formula	symmetry	case	lab value	theory	remark	result
Y2ScInN4	I-4m2	+1.5% biaxial strain in the (001) plane	-	PBE	-	elastic strain energy 5.378 meV per atom; half-trace of the in-plane stress tensor (compression negative) 4.058 GPa
antimony(III) sulfide	C2/m, No. 12	-3% biaxial strain parallel to (001)	unstrained Sb2S3 (Pnma): electronic permittivity 7.2 (in the basal plane, 320 K, infrared reflectance), refractive index 3.308 (at 1550 nm, crystalline state, ellipsometry)	r2SCAN+D3(BJ)	doubtful	direction-averaged optical dielectric constant 9.317; orientationally averaged refractive index in the long-wavelength limit 3.052
InGa₂Al₂As₅	I4̄m2, No. 119	+1% biaxial strain parallel to (001)	-	SevenNet-l3i5 (machine-learned potential)	-	mean atomic volume 25.2 Å3/atom
HfW₃C₂	P6₃/mmc, No. 194	-	-	PET-OMAD-S (machine-learned potential)	-	E_form 0.07 eV/atom
YAlN2	P4/mmm	-	-	SCAN	-	hole eff. mass (directional harmonic avg.) 0.283 m_0; shear modulus (VRH average) 141.3 GPa; E_Hill 337.3 GPa; C11 380.9 GPa; C12 58.99 GPa
V₃Nb₂C₅	I4/mmm, No. 139	-	-	WC	doubtful: it includes the strain energy of another functional's geometry	E_form -0.50 eV/atom
laitakarite (Bi₄Se₃)	-	-	a = 4.27, c = 40 Å (hexagonal axes, R-3m, single crystal, X-ray diffraction)	PBE+D3(BJ)	-	lattice constant a 4.275 angstrom; length of lattice vector c 39.53 angstrom; density 8.540 g/cm3; mean distance to the closest neighbouring atom 2.960 angstrom; min. Se–1NN distance 2.899 angstrom; d_max from Se to its first coordination shell 3.074 angstrom
Mg2Zn2SeTe3	Fmm2	-1% uniaxial strain along [100]	-	PBEsol	-	mean atomic volume 28.7 Å3/atom